Q: What does r²SCAN+rVV10 give for acetic acid adsorbed on TiN(111), with a full layer of O in the places of the next N (adsorbed without dissociation, 1.08/nm²) (remark: an idealized termination; at best metastable, as a reacted form is lower in r2SCAN+rVV10; a bond of the surface opens)?
A: The slab deformation energy is 1.48 eV, the distortion energy of the adsorbate, E_dist,ads is 0.28 eV, the E_int between the deformed adsorbate and surface is -2.59 eV and the adsorption energy contribution from nonlocal vdW correlation is -0.13 eV.

Q: What does r²SCAN+rVV10 give for RuCp2 adsorbed on amorphous SiO2 with 4.1 F per nm² (coverage 0.69 per nm², intact) (remark: one small patch, and a learned potential made the glass; the surface is metastable, as it has a lower form)?
A: The slab deformation energy is 0.01 eV, the distortion energy of the adsorbate, E_dist,ads is 0.01 eV, the E_int between the deformed adsorbate and surface is -0.62 eV and the adsorption energy contribution from nonlocal vdW correlation is -0.48 eV.

Q: What does r²SCAN+rVV10 give for AsH3 adsorbed on bare W(110) (coverage 0.88 per nm², intact) (remark: at best metastable, as a reacted form is lower in r2SCAN+rVV10)?
A: The slab deformation energy is 0.06 eV, the distortion energy of the adsorbate, E_dist,ads is 0.05 eV, the E_int between the deformed adsorbate and surface is -1.37 eV, the adsorption energy contribution from nonlocal vdW correlation is -0.25 eV, the change in zero-point energy upon adsorption is 0.06 eV and the highest adsorbate harmonic frequency is 2187 1/cm.

Task: estimate the r²SCAN+rVV10 result for HNMe2 adsorbed on fluorinated α-Al2O3(0001), with 15.3 bridging F per nm² (adsorbed without dissociation, 0.73/nm²).
Answer: slab deformation energy 0.00 eV, distortion energy of the adsorbate, E_dist,ads 0.00 eV, E_int between the deformed adsorbate and surface -0.27 eV and adsorption energy contribution from nonlocal vdW correlation -0.19 eV

Q: What does r²SCAN+rVV10 give for Si2H6 on AlN(0001) where each top Al atom carries either NH2 (three in four) or NH3 (one in four) (adsorbed without dissociation, 1.00/nm²) (remark: the slab has an unscreened polarization field)?
A: The slab deformation energy is 0.01 eV, the distortion energy of the adsorbate, E_dist,ads is 0.05 eV, the E_int between the deformed adsorbate and surface is -0.39 eV and the adsorption energy contribution from nonlocal vdW correlation is -0.22 eV.

Q: What does r²SCAN+rVV10 give for WF6 adsorbed on bare monoclinic HfO2(-111) (coverage 0.76 per nm², intact) (remark: at best metastable, as a reacted form is lower in r2SCAN+rVV10)?
A: The slab deformation energy is 1.97 eV, the distortion energy of the adsorbate, E_dist,ads is 4.06 eV, the E_int between the deformed adsorbate and surface is -8.73 eV and the adsorption energy contribution from nonlocal vdW correlation is -0.47 eV.

Task: estimate the r²SCAN+rVV10 result for atomic N adsorbed on Ir(111), with a quarter layer of O in fcc hollows (2×2) (coverage of 0.98 nm⁻²).
Answer: slab deformation energy 0.28 eV, E_int between the deformed adsorbate and surface -4.96 eV, adsorption energy contribution from nonlocal vdW correlation -0.13 eV, change in zero-point energy upon adsorption 0.09 eV and highest adsorbate harmonic frequency 614 1/cm

Q: What does r²SCAN+rVV10 give for BMe3 adsorbed on hydroxylated anatase TiO2(001), with 4.7 terminal OH per nm² (adsorbed without dissociation, 0.78/nm²) (remark: the real surface's reconstruction is left out)?
A: The slab deformation energy is 0.19 eV, the distortion energy of the adsorbate, E_dist,ads is 0.69 eV, the E_int between the deformed adsorbate and surface is -1.39 eV and the adsorption energy contribution from nonlocal vdW correlation is -0.28 eV.

Task: estimate the r²SCAN+rVV10 result for Ta(NtBu)(NEt2)3 adsorbed on Si(100)-(2×1), with one OH and one H on each dimer, and every OH on the same side of the row (adsorbed without dissociation, 0.42/nm²) (remark: at best metastable, as a reacted form is lower in r2SCAN+rVV10).
Answer: slab deformation energy 0.26 eV, distortion energy of the adsorbate, E_dist,ads 0.13 eV, E_int between the deformed adsorbate and surface -1.46 eV and adsorption energy contribution from nonlocal vdW correlation -0.80 eV

Q: What does r²SCAN+rVV10 give for atomic oxygen on the bare GaSb(110) surface (coverage of 0.63 nm⁻²)?
A: The slab deformation energy is 0.84 eV, the E_int between the deformed adsorbate and surface is -5.54 eV, the adsorption energy contribution from nonlocal vdW correlation is -0.06 eV, the change in zero-point energy upon adsorption is 0.07 eV and the highest adsorbate harmonic frequency is 717 1/cm.

Q: What does r²SCAN+rVV10 give for TiCl4 over a complete fcc-hollow H adlayer on Co(0001) (adsorbed without dissociation, 1.19/nm²)?
A: The slab deformation energy is 0.00 eV, the distortion energy of the adsorbate, E_dist,ads is 0.00 eV, the E_int between the deformed adsorbate and surface is -0.46 eV, the adsorption energy contribution from nonlocal vdW correlation is -0.36 eV, the change in zero-point energy upon adsorption is 0.01 eV and the highest adsorbate harmonic frequency is 502 1/cm.

Q: What does r²SCAN+rVV10 give for Mo(C6H6)2 on O-precovered Mo(110) (half monolayer, threefold hollows, 2×1 periodicity) (adsorbed without dissociation, 0.89/nm²) (remark: at best metastable, as a reacted form is lower in r2SCAN+rVV10)?
A: The slab deformation energy is 0.03 eV, the distortion energy of the adsorbate, E_dist,ads is 0.02 eV, the E_int between the deformed adsorbate and surface is -1.35 eV and the adsorption energy contribution from nonlocal vdW correlation is -0.63 eV.

Task: estimate the r²SCAN+rVV10 result for adsorbed CO on β-Si3N4(0001) with surface densities of 6.0 nm⁻² NH2 and 6.0 nm⁻² NH (adsorbed without dissociation, 0.67/nm²) (remark: at best metastable, as a reacted form is lower in r2SCAN+rVV10).
Answer: slab deformation energy 0.00 eV, distortion energy of the adsorbate, E_dist,ads 0.00 eV, E_int between the deformed adsorbate and surface -0.17 eV, adsorption energy contribution from nonlocal vdW correlation -0.09 eV, change in zero-point energy upon adsorption 0.02 eV and highest adsorbate harmonic frequency 2175 1/cm

Q: What does r²SCAN+rVV10 give for HBr on an otherwise clean Ru(0001) surface (adsorbed without dissociation, 0.99/nm²) (remark: at best metastable, as a reacted form is lower in r2SCAN+rVV10)?
A: The slab deformation energy is 0.04 eV, the distortion energy of the adsorbate, E_dist,ads is 0.01 eV, the E_int between the deformed adsorbate and surface is -0.64 eV, the adsorption energy contribution from nonlocal vdW correlation is -0.23 eV, the change in zero-point energy upon adsorption is 0.02 eV and the highest adsorbate harmonic frequency is 2407 1/cm.

Task: estimate the r²SCAN+rVV10 result for Ni(CO)4 adsorbed on the clean NiSi(010) surface, indexed in the Pnma setting with b shortest (adsorbed without dissociation, 0.89/nm²) (remark: partly dissociated, with a bond stretched by over 18%; the thin slab distorts; the surface is metastable, as it has a lower form; at best metastable, as a reacted form is lower in r2SCAN+rVV10).
Answer: slab deformation energy 0.69 eV, distortion energy of the adsorbate, E_dist,ads 1.96 eV, E_int between the deformed adsorbate and surface -4.42 eV and adsorption energy contribution from nonlocal vdW correlation -0.55 eV

Q: What does r²SCAN+rVV10 give for HCHO adsorbed on Si0.5Ge0.5(100)-(2×1), with one H on each dimer atom (coverage 0.82 per nm², intact) (remark: one random arrangement of the alloy; at best metastable, as a reacted form is lower in r2SCAN+rVV10)?
A: The slab deformation energy is 0.01 eV, the distortion energy of the adsorbate, E_dist,ads is 0.01 eV, the E_int between the deformed adsorbate and surface is -0.29 eV, the adsorption energy contribution from nonlocal vdW correlation is -0.15 eV, the change in zero-point energy upon adsorption is 0.04 eV and the highest adsorbate harmonic frequency is 2933 1/cm.

Task: estimate the r²SCAN+rVV10 result for hydroxylated β-Ga2O3(010) (5.8 terminal + 5.8 bridging OH per nm²) with adsorbed TiCl4 (adsorbed without dissociation, 0.73/nm²).
Answer: slab deformation energy 1.06 eV, distortion energy of the adsorbate, E_dist,ads 1.66 eV, E_int between the deformed adsorbate and surface -4.57 eV, adsorption energy contribution from nonlocal vdW correlation -0.46 eV, change in zero-point energy upon adsorption 0.02 eV and highest adsorbate harmonic frequency 429 1/cm

Task: estimate the r²SCAN+rVV10 result for trimethylchlorosilane (TMCS) adsorbed on clean Ni(111) (adsorbed without dissociation, 1.20/nm²).
Answer: slab deformation energy 0.05 eV, distortion energy of the adsorbate, E_dist,ads 0.04 eV, E_int between the deformed adsorbate and surface -0.78 eV and adsorption energy contribution from nonlocal vdW correlation -0.44 eV

Task: estimate the r²SCAN+rVV10 result for bis(1-dimethylamino-2-methyl-2-propoxo)germanium adsorbed on bare Cu(111) (adsorbed without dissociation, 0.67/nm²).
Answer: slab deformation energy 0.07 eV, distortion energy of the adsorbate, E_dist,ads 0.44 eV, E_int between the deformed adsorbate and surface -2.75 eV and adsorption energy contribution from nonlocal vdW correlation -1.13 eV

Task: estimate the r²SCAN+rVV10 result for atomic O adsorbed on fluorinated bixbyite In2O3(111), with 10.1 F per nm² (coverage 0.56 per nm²) (remark: one of several forms of this termination; a bond of the surface opens).
Answer: slab deformation energy 1.08 eV, E_int between the deformed adsorbate and surface -2.85 eV, adsorption energy contribution from nonlocal vdW correlation -0.10 eV, change in zero-point energy upon adsorption 0.08 eV and highest adsorbate harmonic frequency 893 1/cm

Q: What does r²SCAN+rVV10 give for SiH3(NiPr2) at bare θ-TaN(0001) with Ta termination (adsorbed without dissociation, 1.12/nm²) (remark: the surface is metastable, as it has a lower form; at best metastable, as a reacted form is lower in r2SCAN+rVV10)?
A: The slab deformation energy is 0.13 eV, the distortion energy of the adsorbate, E_dist,ads is 2.47 eV, the E_int between the deformed adsorbate and surface is -6.31 eV and the adsorption energy contribution from nonlocal vdW correlation is -0.91 eV.

Q: What does r²SCAN+rVV10 give for atomic Cl on the hydroxylated (001) face of monoclinic ZrO2, 7.5 bridging OH per nm² (coverage of 0.93 nm⁻²)?
A: The slab deformation energy is 0.54 eV, the E_int between the deformed adsorbate and surface is -1.88 eV, the adsorption energy contribution from nonlocal vdW correlation is -0.17 eV, the change in zero-point energy upon adsorption is 0.03 eV and the highest adsorbate harmonic frequency is 283 1/cm.

Q: What does r²SCAN+rVV10 give for HfBr4 precursor or reactant on an unpassivated monoclinic WO3(001) surface (adsorbed without dissociation, 0.92/nm²)?
A: The slab deformation energy is 0.52 eV, the distortion energy of the adsorbate, E_dist,ads is 0.64 eV, the E_int between the deformed adsorbate and surface is -2.82 eV, the adsorption energy contribution from nonlocal vdW correlation is -0.61 eV, the change in zero-point energy upon adsorption is 0.02 eV and the highest adsorbate harmonic frequency is 266 1/cm.

Q: What does r²SCAN+rVV10 give for CF2 adsorbed on bare bixbyite Y2O3(111) (coverage 0.52 per nm², intact) (remark: at best metastable, as a reacted form is lower in r2SCAN+rVV10)?
A: The slab deformation energy is 0.80 eV, the distortion energy of the adsorbate, E_dist,ads is 0.97 eV, the E_int between the deformed adsorbate and surface is -4.11 eV, the adsorption energy contribution from nonlocal vdW correlation is -0.20 eV, the change in zero-point energy upon adsorption is 0.07 eV and the highest adsorbate harmonic frequency is 1112 1/cm.

Task: estimate the r²SCAN+rVV10 result for trifluoroacetylacetone (enol) adsorbed on bare Ge(100), with buckled dimers (p(2×2)) (adsorbed without dissociation, 0.78/nm²).
Answer: slab deformation energy 0.53 eV, distortion energy of the adsorbate, E_dist,ads 2.72 eV, E_int between the deformed adsorbate and surface -4.92 eV and adsorption energy contribution from nonlocal vdW correlation -0.45 eV

Task: estimate the r²SCAN+rVV10 result for TiCl4 on unpassivated InP(110) (adsorbed without dissociation, 0.68/nm²).
Answer: slab deformation energy 0.65 eV, distortion energy of the adsorbate, E_dist,ads 2.83 eV, E_int between the deformed adsorbate and surface -4.75 eV, adsorption energy contribution from nonlocal vdW correlation -0.45 eV, change in zero-point energy upon adsorption 0.01 eV and highest adsorbate harmonic frequency 410 1/cm

Task: estimate the r²SCAN+rVV10 result for adsorbed MoF6 on hydroxylated hexagonal-phase La2O3(0001) with a hydroxyl density of 10.0 OH nm⁻² (adsorbed without dissociation, 0.83/nm²) (remark: one of several forms of this termination; the surface is metastable, as it has a lower form; a bond of the surface opens).
Answer: slab deformation energy 3.07 eV, distortion energy of the adsorbate, E_dist,ads 3.79 eV, E_int between the deformed adsorbate and surface -10.45 eV and adsorption energy contribution from nonlocal vdW correlation -0.44 eV

Q: What does r²SCAN+rVV10 give for In(NMe2)3 adsorbed on hydroxylated wurtzite ZnO(10-10), with 3.0 terminal OH, 3.0 bridging OH and 3.0 H2O per nm² (adsorbed without dissociation, 0.75/nm²) (remark: at best metastable, as a reacted form is lower in r2SCAN+rVV10; a bond of the surface opens)?
A: The slab deformation energy is 0.85 eV, the distortion energy of the adsorbate, E_dist,ads is 0.45 eV, the E_int between the deformed adsorbate and surface is -3.12 eV and the adsorption energy contribution from nonlocal vdW correlation is -0.66 eV.

Task: estimate the r²SCAN+rVV10 result for HfCl4 on an otherwise clean Pd(111) surface (adsorbed without dissociation, 0.95/nm²).
Answer: slab deformation energy 0.05 eV, distortion energy of the adsorbate, E_dist,ads 1.64 eV, E_int between the deformed adsorbate and surface -3.93 eV, adsorption energy contribution from nonlocal vdW correlation -0.75 eV, change in zero-point energy upon adsorption 0.01 eV and highest adsorbate harmonic frequency 350 1/cm

Q: What does r²SCAN+rVV10 give for aniline adsorbed on a free monolayer of MoS2 (coverage 0.72 per nm², intact)?
A: The slab deformation energy is 0.00 eV, the distortion energy of the adsorbate, E_dist,ads is 0.00 eV, the E_int between the deformed adsorbate and surface is -0.64 eV and the adsorption energy contribution from nonlocal vdW correlation is -0.41 eV.

Q: What does r²SCAN+rVV10 give for SiH3(NMe2) adsorbed on bare CoSi2(111), ending in a Si-Co-Si trilayer (adsorbed without dissociation, 0.91/nm²) (remark: at best metastable, as a reacted form is lower in r2SCAN+rVV10)?
A: The slab deformation energy is 0.08 eV, the distortion energy of the adsorbate, E_dist,ads is 0.35 eV, the E_int between the deformed adsorbate and surface is -1.62 eV and the adsorption energy contribution from nonlocal vdW correlation is -0.45 eV.

Q: What does r²SCAN+rVV10 give for HfCl4 on unpassivated GaAs(110) (adsorbed without dissociation, 0.74/nm²)?
A: The slab deformation energy is 0.36 eV, the distortion energy of the adsorbate, E_dist,ads is 1.23 eV, the E_int between the deformed adsorbate and surface is -2.77 eV, the adsorption energy contribution from nonlocal vdW correlation is -0.45 eV, the change in zero-point energy upon adsorption is 0.01 eV and the highest adsorbate harmonic frequency is 374 1/cm.